crystal  method  remark  activation energy for diffusion (including any defect formation energy) [eV]
palladium diffusion in bulk face-centered cubic iridium  DFT-PBEsol  the same calculation in r2SCAN missed its lab check  4.54